First-principles data

formula & space group & functional & calculated band gap [eV] \\
\hline
Ag3AuIn8 & P422 & HSE03 & 0.00 \\